Simulation summary

Compound, Space group, Theory, Remark, "E_mix (ref. Cs3TcO4 and Rb3TcO4, both I-42m) [meV atom⁻¹]"
tetragonal CsRb2TcO4, No. 121, DFT (LDA), doubtful: it includes the strain energy of another functional's geometry, -9.317